Simulation summary

Within transition-state theory on RPBE//r²SCAN+rVV10, the reaction H(g) + CH3* → CH2* + H2(g) (abstraction by a radical) at a surface C atom on otherwise H-covered diamond(001)-2×1 (H on an adjacent C, 1.01 nm² surface cell) (remark: r2SCAN+rVV10 missed its lab check on barriers) is found to have a log10(rate/s⁻¹) per free site from the gas at 1 Torr, 700 °C of 4.1, a log10(rate/s⁻¹) per free site from the gas at 1 Torr, 900 °C of 4.3 and a log10(rate/s⁻¹) per free site from the gas at 1 Torr, 1100 °C of 4.5.
Within PBE0-D3(BJ), the gas-phase reaction ZrCl3(NHtBu) → ZrCl3 + NHtBu is found to have a Zr-N bond distance to the departing ligand in the reactant complex of 1.980 Å, a total bond order to the leaving ligand (Wiberg-Mayer analysis) of 1.17, a compliance-based force constant of the bond that breaks of 343 N/m, a QTAIM charge of the leaving ligand in the reactant of -0.46 e and an electronic dissociation energy to unrelaxed fragments of 428 kJ/mol.
Al(CH₃)BrCl_ads → Al(CH₃)Cl_ads + Br_ads on aluminum-terminated Al₃Ta(110) was studied in r²SCAN+rVV10//rev-vdW-DF2 (remark: the same calculation in rev-vdW-DF2 missed its lab check), where its forward barrier E_a,fwd, referenced to the adsorbed reactant equals 0.50 eV and its E_a,app (from the gas-phase reactant) equals -1.69 eV.
An inhibitor layer of methoxytrimethylsilane (bound by SiMe3(OMe) → SiC4H11O* + ½ H2) on Cu(111) (clean surface) (1.48 nm² slab cell, inhibitor loading 0.7 molecules/nm²) was studied in r²SCAN+rVV10 (remark: this layer may not form), where its mean carbon-copper bond length to the surface equals 2.24 Å, its mean oxygen-copper bond length to the surface equals 2.18 Å, its mean Bader (QTAIM) charge of a molecule's largest adsorbed fragment equals -0.38 e and its supercell dipole moment change from the uninhibited surface, positive when the positive end points to the vacuum equals 0.69 e Å.
Within ωB97M-V//ωB97X-D3(BJ), H⁻ formation from gas-phase GeHCl⁻ by neutral loss of GeCl (remark: not checked against measurements) is found to have an E_diss at 0 K of 3.25 eV.
Within rev-vdW-DF2, the reaction SiH3Cl* → SiH3* + Cl* on Si-terminated C54-TiSi2(111) is found to have a Si-Cl bond length in the transition state (breaking bond) of 2.58 Å, an imaginary frequency of the transition state (magnitude, rigid slab) of 112 cm⁻¹, a net QTAIM charge on the adsorbate in the transition state of -0.61 e and a ZPE correction to the forward barrier of -0.04 eV.
Within r²SCAN+rVV10, a single Pt adatom on 1 ML pseudomorphic Pt/Ru(0001) (remark: not checked against measurements; the added element's arrangement is assumed) is found to have a surface migration energy by the hopping mechanism, easiest direction of 0.187 eV.
Within B2GP-PLYP-D3(BJ)//ωB97X-D3(BJ), the gas-phase dissociative ionization e⁻ + Ru(C2Me2)(CO)4 → Ru(CO)4 + MeC≡CMe⁺ + 2 e⁻ (C2Me2: 2-butyne) (remark: not checked against measurements) is found to have a minimum energy thermochemically required for the reaction at 0 K of 10.48 eV.
An O atom (bonded to 2 In, 1 Ga and 1 Zn; to 1 In, 1 Ga and 1 Zn without the defect; 3.71 Å from the defect) at interstitial H (charge +1; as a hydroxyl; nearest metals Ga at 2.2 Å, Ga at 2.5 Å, Ga at 2.7 Å, In at 2.8 Å and Ga at 3.3 Å) in amorphous mixed oxide of indium, gallium and zinc in the atomic proportions 2:2:1 was studied in DFT (r2SCAN) (remark: such values missed their lab check; a learned potential made the glass), where its ¹⁷O quadrupolar coupling constant C_Q equals -2.84 MHz and its η_Q equals 0.55.
gaseous Ru(CNMe)⁻ (doublet, anion of: (methyl isocyanide)ruthenium) was studied in ωB97X-D3(BJ), where its net Hirshfeld charge on the Ru atom equals -0.50 e, its Hirshfeld charge on the methyl isocyanide ligand equals -0.50 e, its Hirshfeld spin population on the Ru atom equals 1.09 and its Hirshfeld spin population on the methyl isocyanide ligand equals -0.09.
V_O defect in a stack of m-HfO₂(010) sandwiched between TiN(001) electrodes, with added O at an areal density of 7.5 nm⁻² (at interface 1, 1.6 Å away from the last atomic plane of the electrode, bonded to 1×Hf and 1×Ti, 9.4×10¹³ cm⁻²) was studied in DFT (PBEsol) (remark: one site in one model; only metastable here), where its change in the electrode's Bader electron count caused by the defect equals 0.83.
a vacancy of W beside an adatom of H in free-standing monolayer 2H-WS₂ was studied in hybrid DFT (HSE06) (remark: not checked against measurements), where its binding energy E_b for neutral pair from neutral constituents (isolated defects minus complex) equals 2.50 eV.
vacant O site in amorphous Ga–Zn oxide (Ga:Zn = 2:1) (structure 8, 168 atoms per cell) was studied in HSE06 (relaxed in HSE06) + transition-state theory with r²SCAN prefactors (remark: a learned potential made the glass; not checked against measurements; the highest saddle's energy is only estimated; corrected for the glass's own relaxation), where its Arrhenius E_a of defect diffusivity D, charge +2, 100–400 °C equals 1.43 eV and its log10 of the diffusion pre-exponential factor D_0 in cm²/s, charge state +2, 100 to 400 °C equals -2.2.
An O atom (bonded to 5 Ti at 2.06 to 2.27 Å; 0.1 Å from the defect's centre; in the electrode's outer plane) at an N vacancy (in the electrode's outer plane) in a stack of amorphous Al₂O₃ capacitor with TiN(001) electrodes and 5.2 excess O atoms per nm² was studied in DFT (r2SCAN) (remark: one small model of the interface; the stack has a lower, rebuilt form; includes a wider rearrangement of the stack; atoms move off their sites), where its ground-state net Bader charge on the oxygen atom equals -1.38 e.
a free-standing (100) film of 8 cation layers cut from anatase (I41/amd) TiO2 (bare) was studied in r²SCAN+rVV10 (remark: not checked against measurements; the k-mesh can miss a band edge), where its electron affinity from the bulk CBM, averaged over both surfaces equals 4.86 eV.
Within HSE06 (partly with r²SCAN force constants) + T-matrix and Boltzmann transport, an interstitial arsenic atom (Asᵢ) in Si (q = +1, no scattering by free electrons or holes) (remark: the same calculation in r2SCAN missed its lab check on dopants that give free carriers; rough, as it's largely extrapolated to long waves; from a small supercell, whose images affect the defect strongly) is found to have a phonon heat conductivity for 1 × 10²¹ defects per cubic centimeter at 300 K of 21.6 W/(m·K).